DFT results

| compound | system | method | remark | IR intensity per cell with the field normal to the surface [km/mol] |
|---|---|---|---|---|
| α-cristobalite SiO2(101) with a single-silanol density of 4.9 nm⁻² | band of the bend of OH bonded to Si (mixed with the motion of the slab's own bonds; the lower in wavenumber of 2 such; one mode per cell) at the reacting site after the step O-HfBr3* + NH3 → O-HfBr2(NH2)* + HBr (earlier: HfBr4 binds at O-H and loses Br as HBr), 1.6 nm² cell | HSE06-D3(BJ) | not checked against measurements; the product may have lower forms; less sure, as it couples to atoms that were held | 100 |